DFT results

- Rb2GeF6 (space group P6_3mc): r2SCAN, static, by perturbation theory d_powder(ω = 0) 0.06 pm/V, static SHG coefficient d for parallel polarizations in the optimal direction 0.07 pm/V
- RbWPN4 (space group P6_3): r2SCAN, static, by perturbation theory d_powder(ω = 0) 7.69 pm/V, static SHG coefficient d for parallel polarizations in the optimal direction 12.06 pm/V
- CsTaO2(OH)2 (space group P31m): r2SCAN, static, by perturbation theory d_powder(ω = 0) 4.24 pm/V, static SHG coefficient d for parallel polarizations in the optimal direction 7.49 pm/V
- LiPbF3 (space group R3c): r2SCAN, static, by perturbation theory d_powder(ω = 0) 1.51 pm/V, static SHG coefficient d for parallel polarizations in the optimal direction 2.14 pm/V